Br/Si(100)-(2×1) (two Br per dimer, one on each atom), one impact of a neutral 25 eV Kr atom, incident along the normal, aimed at a point 0.1 Å from the highest Si atom, on a line that passes 0.77 Å from Br 2.1 Å above the top and 0.10 Å from Si at the top, slab at 0 K, at the moment of the greatest force on the projectile; PBEsol on r2SCAN geometries (remark: not checked against measurements; one trajectory, not a mean); potential energy with respect to the substrate at rest and the projectile at infinite separation: 10.82 eV
hydroxylated monoclinic HfO2(-111) with 2.3 singly coordinated and 2.3 bridging OH per nm², after OH-for-F exchange at 4.6 per nm², one impact of a neutral 25 eV Ar atom, incident along the normal, aimed at a point 0.1 Å from the highest Hf atom, on a line that passes 1.88 Å from F 0.6 Å above the top and 0.10 Å from Hf 0.4 Å below the top, slab at 0 K, at the moment of the greatest force on the projectile; HSE06 on r2SCAN geometries (remark: not checked against measurements; one trajectory, not a mean); potential energy with respect to the substrate at rest and the projectile at infinite separation: 20.69 eV
bare Si0.5Ge0.5(100), with buckled dimers (p(2×2)), one impact of a neutral 50 eV Ar atom, incident along the normal, on a line that passes 0.80 Å from Ge at the top and 1.81 Å from Ge 1.5 Å below the top, slab at 0 K, at the moment of the greatest force on the projectile; r2SCAN+rVV10 on r2SCAN geometries (remark: not checked against measurements; one trajectory, not a mean); potential energy with respect to the substrate at rest and the projectile at infinite separation: 21.55 eV
rearranged form of amorphous SiO2 with OH, one impact of a neutral 25 eV Ar atom, incident along the normal, on a line that passes 1.06 Å from O 2.2 Å below the top and 1.50 Å from Si 2.4 Å below the top, slab at 0 K, at the moment of the greatest force on the projectile; DFT (r2SCAN) (remark: not checked against measurements; one trajectory, not a mean; a learned potential made the glass); potential energy with respect to the substrate at rest and the projectile at infinite separation: 7.62 eV